Calculated properties

Compound, System, Method, Remark, Result
Ga segregant at the Ti-terminated Mo(110)/TiN(111) coincidence interface, "one solute per 0.98 nm² of interface, lattice-matched at 14:13 surface cells with a 0.8° twist, mismatch strain of 0.2% and -2.7% taken up by TiN", r2SCAN, "this method missed its lab check; an idealized interface, with no sites tried inside the TiN", "solute-induced change in the work of separation per solute atom in the Rice-Wang model, solute on the TiN side after fracture (negative = embrittling) 0.10 eV; solute effect on work of separation, ΔW_sep per unit area, solute on the TiN cleavage surface 0.02 J m-2"
La at the Σ9 (221)[1-10] symmetric tilt grain boundary in bcc Mo, one solute atom per 0.89 nm², RPBE, only its sign in r2SCAN was checked against measurements, "solute-induced change in the work of separation per solute atom in the Rice-Wang model, solute staying where cleavage leaves it (negative = embrittling) -1.26 eV"